Calculated properties

| compound | functional | remark | Schottky barrier height for electrons [eV] | Schottky barrier height for holes [eV] |
|---|---|---|---|---|
| ReO3/InP(100) stack | r2SCAN with HSE06 band edges | this method failed its lab check | 0.64 | 0.69 |
| HfNi2Si2/4H-SiC(000-1) stack | r2SCAN with HSE06 band edges | this method failed its lab check | 1.96 | 1.18 |
| VSi2 on Si(110), with segregated In | r2SCAN with HSE06 band edges | this method failed its lab check | 0.75 | 0.36 |
| NbPt2/β-Ga2O3(010) stack | r2SCAN with HSE06 band edges | this method failed its lab check | 0.39 | 3.79 |